At the PET-OMat-S (machine-learned potential) level, the trigonal GaBNP(11-20) surface [P3m1] (slab thickness = 7.9 Å) shows a surface energy σ of 0.96 J/m2. According to HISS, the (10-11) surface of TaCo6Si6 [P6/mmm] (10.9 Å film) has a computed VBM–CBM gap of 0.00 eV. According to PET-OMat-S (machine-learned potential), Sr2Ni4MgZn5 [Cmmm] has a transverse acoustic velocity v_T in polycrystalline form of 2.376 km s⁻¹ and an elastic-constant Debye temperature T_D of 304.4 K. At the MVS level, a film with its surfaces parallel to the (100) planes of Sc2Pt5Zn (thickness ≈ 8 Å, indices referred to the ordered cell) shows a DOS near E_F (about ±0.2 eV) of 0.342 states/eV per atom.